DFT results

HSE06 hybrid DFT predicts that a Ga vacancy with 2 extra H atoms near the Al2O3/GaN(0001) interface (d = 0.8 Å into GaN, interface 1: Ga-polar GaN(0001)/Al2O3) (remark: one site in one model; the defect moves or rebonds away from this site; includes a wider rearrangement of the stack; not checked against measurements) has a passivation reaction energy (negative if exothermic) exchanging atoms with H2 molecules (Fermi level at mid-gap of GaN) of -5.05 eV.